Computed values

When LaBiO3 (C2/m) is calculated with HSE06, the calculated band gap Eg is 3.30 eV.
We ran r2SCAN+rVV10 on Co1 Ta7 (Pm-3) and found that its calculated band gap Eg is 0.00 eV.
When ordered Nb0.5Ta1.5C (C2/m) (+3% biaxial strain in the (001) plane, other dimensions held) is calculated with r2SCAN, the calculated band gap Eg is 0.00 eV.
When RhPt3 (Pmmn) is calculated with PBEsol+SOC, the calculated band gap Eg is 0.00 eV.
When Sb2PBi (I-42d) is calculated with r2SCAN, the calculated band gap Eg is 0.00 eV.
We ran HSE12 on SbOBr (P4/nmm) (+3% biaxial strain in the (001) plane) and found that its calculated band gap Eg is 2.39 eV.
When CrMo7 (P4/mmm) is calculated with TASK, the calculated band gap Eg is 0.00 eV.
When Al3 Mo4 W1 (I4/mcm) is calculated with PBEsol, the calculated band gap Eg is 0.00 eV.